PdSr (Pm-3m) / r2SCAN+rVV10 / volume 24.9 Å³ per atom